DFT results

Within transition-state theory on CCSD(T)//PBE0-D3(BJ), the gas-phase reaction NbF5 + H2O → NbF4(OH) + HF (remark: not checked against measurements; the saddle lies below the separated products; the barrier from the reactants' complex may be much higher) is found to have a log10(k′/s⁻¹), with k′ the pseudo-first-order rate constant at 100 Pa co-reactant and 200 °C of 1.8, a log10(k′/s⁻¹), with k′ the pseudo-first-order rate constant at 100 Pa co-reactant and 300 °C of 2.0 and a log10(k′/s⁻¹), with k′ the pseudo-first-order rate constant at 100 Pa co-reactant and 400 °C of 2.1.

Within r2SCAN+rVV10, O-vacancy defect near the interface of an amorphous HfO₂ film on amorphous InGaZn₄O₇ (6.6 Å into the amorphous InGaZn4O7 from interface 2, total charge 0, reaction: the O vacancy + H2 → 2 H on its cations) (remark: one path at one site in one model; not checked against measurements) is found to have an energy barrier from the initial state to the transition state of 0.81 eV, an activation energy of the reverse reaction of 1.27 eV and an E_FS − E_IS of -0.46 eV.